Computed values

## hexagonal Nb3Ta2HfN6 [P-6m2]
PBEsol results
remark: doubtful
e-ph resistivity at 300 K (I ∥ c): 33.51 μΩ-cm

## cubic V3TaC4 [Pm-3m]
LDA results
heat of formation: -0.5 eV per atom